Task: estimate the DFT (r2SCAN) result for monoclinic Nb4Cu (No. 12).
Answer: volume per atom 16.9 Å³/atom